{"formula": "pristine tungsten (110) substrate", "case": "C atom (in C8H22MoN4; bonded to 3 H and N; one of 5 alike) of reacted Mo(NMe2)4 (split into C8H22MoN4 (on W) and 2 × H (on W)), at a coverage of 0.88/nm²", "xc": "r²SCAN ΔSCF on r²SCAN+rVV10 geometries", "remark": "not checked against measurements; other products may be lower", "core-level C 1s binding-energy shift (relative to C bonded to 3 H and N in gaseous Mo(NMe2)4, after adding the adsorbate-free surface's work function) [eV]": -0.51, "initial-state part of the C 1s shift (relative to C bonded to 3 H and N in gaseous Mo(NMe2)4, after adding the adsorbate-free surface's work function) [eV]": 1.47, "final-state (screening) part of the C 1s shift (relative to C bonded to 3 H and N in gaseous Mo(NMe2)4, after adding the adsorbate-free surface's work function) [eV]": -1.98}
{"formula": "the gas-phase dissociation ZrCl2(NEt2) → ZrCl2 + NEt2", "xc": "r²SCAN-D4//ωB97X-D3(BJ)", "remark": "not checked against measurements", "dissociation energy at 0 K [eV]": 3.94}
{"formula": "amorphous ternary oxide containing indium and gallium in a mole ratio of 2 to 1", "case": "O atom (bonded to 3 In and 1 Ga; 3.88 Å from the defect) at interstitial H (charge +1; as a hydroxyl; nearest metals In at 2.4 Å, In at 2.6 Å, In at 2.7 Å, In at 2.7 Å and Ga at 2.9 Å)", "xc": "HSE06 on r²SCAN geometries", "remark": "such values missed their lab check; a learned potential made the glass; the sign means little, as η is near 1", "¹⁷O quadrupole coupling constant (C_Q) [MHz]": -1.28}
{"formula": "surface decomposition of Ru(C2H5)Cl(CO)3* to Ru(C2H4)Cl(CO)3* + H* on the Al termination of RuAl(100)", "xc": "RPBE//rev-vdW-DF2", "remark": "this method puts whole depositions too far uphill", "reaction energy with each species adsorbed separately [eV]": 0.58}
{"formula": "underdense amorphous InGaZnO4 of density 5.24 g/cm³", "case": "O atom (of a hydroxyl; neighbours Zn at 2.03 Å (which has 4 O), Zn at 2.05 Å (4 O), In at 2.15 Å (5 O); H at 0.969 Å; 0.97 Å from the defect) at an O vacancy holding two H (charge +2; as one H on metal and a hydroxyl; the missing O was bonded to 2 Ga and 1 Zn; nearest metals Ga at 1.8 Å, Zn at 2.0 Å, Ga at 2.7 Å, Zn at 3.1 Å and Zn at 3.6 Å)", "xc": "DFT (r2SCAN)", "remark": "not checked against measurements; a learned potential made the glass; without the cell's charged background, about 0.2 eV higher per unit of positive charge; with the core hole its sign may differ", "initial-state O 1s core-level shift (CLS) from the mean O binding energy in the defect-free film [eV]": 1.28, "change in the atom's initial-state O 1s binding energy on introducing the defect [eV]": 2.22}
{"formula": "loss of one F atom from adsorbed CH3F to the Rh(211) surface, leaving CH3* and F*", "xc": "harmonic transition-state theory on RPBE//rev-vdW-DF2", "log10(k_1/s⁻¹), forward step, T = 200 °C": 0.0, "log10(k_1/s⁻¹), forward step, T = 300 °C": 2.0, "log10(k_1/s⁻¹), forward step, T = 400 °C": 3.4, "base-10 logarithm of the per-site reverse rate constant in s⁻¹ at 300 °C and unit coverages": -5.9, "log10 of the reactive sticking coefficient at 300 °C": -13.2}
{"formula": "addition channel of the gas-phase MoO2I2 + H2O reaction leading to MoO(OH)2I2", "xc": "transition-state theory with Eckart tunneling on ωB97M-V//ωB97X-D3(BJ)", "remark": "not checked against measurements; may be far slower at low pressure", "log10 of the per-collision reaction probability at 100 °C in the high-pressure limit": -15.1, "log10 of the per-collision reaction probability at 200 °C in the high-pressure limit": -13.0, "log10 of the per-collision reaction probability at 300 °C in the high-pressure limit": -11.6, "log10 of the per-collision reaction probability at 400 °C in the high-pressure limit": -10.5}
{"formula": "alpha-quartz silicon dioxide", "sg": "P3_221", "case": "B–vacancy defect pair (B(Si)–V(O)), charge 0, spin 1/2, about C1 symmetry, nucleus: O with 2 Si at 1.61 to 1.62 Å, 1.62 Å from the atom with the most spin, the higher in isotropic coupling's size of 2 such", "xc": "hybrid DFT (HSE06)", "principal component of A(¹⁷O) with the smallest absolute value [MHz]": -83.0, "intermediate-magnitude principal value of the ¹⁷O hyperfine tensor [MHz]": -84.0, "oxygen-17 hyperfine interaction tensor eigenvalue farthest from zero [MHz]": -108, "core spin-polarisation contribution to A_iso(¹⁷O) [MHz]": 4.57}
{"formula": "a free-standing (110) film of 8 cation layers cut from polar orthorhombic (Pmn21) HfO2", "case": "indexed on a 3.4 × 5.1 × 3.8 Å cell, bare", "xc": "r²SCAN+rVV10", "remark": "not checked against measurements", "avg. cation Bader charge, cation layer no. 1 from surface, avg. of both faces [e]": 2.64, "avg. cation Bader charge, cation layer no. 2 from surface, avg. of both faces [e]": 2.66, "avg. cation Bader charge, cation layer no. 3 from surface, avg. of both faces [e]": 2.66, "avg. cation Bader charge, cation layer no. 4 from surface, avg. of both faces [e]": 2.66}
{"formula": "the gas-phase dissociative electron attachment e⁻ + SbH2I → SbHI + H⁻", "xc": "B2GP-PLYP-D3(BJ)//ωB97X-D3(BJ)", "remark": "not checked against measurements", "reaction threshold energy from thermochemistry at 0 K [eV]": 2.06}
{"formula": "Y11Ni4In9", "sg": "Cmmm", "case": "r2SCAN structure, axes c < a < b", "xc": "DFT (r2SCAN)", "areal ballistic conductance for transport normal to the (001) plane [×10¹⁵ S/m²]": 0.394, "areal ballistic conductance for transport normal to the (100) plane [×10¹⁵ S/m²]": 0.190, "areal ballistic conductance for transport normal to the (010) plane [×10¹⁵ S/m²]": 0.156, "areal ballistic conductance for transport normal to the (110) plane [×10¹⁵ S/m²]": 0.185, "areal ballistic conductance for transport normal to the (101) plane [×10¹⁵ S/m²]": 0.388, "areal ballistic conductance for transport normal to the (011) plane [×10¹⁵ S/m²]": 0.391}
{"formula": "gas-phase dissociative ionization e⁻ + B(CH2tBu)Cl2 → BCl2⁺ + CH2tBu + 2 e⁻", "xc": "ωB97M-V//ωB97X-D3(BJ)", "remark": "not checked against measurements", "reaction threshold energy from thermochemistry at 0 K [eV]": 11.69}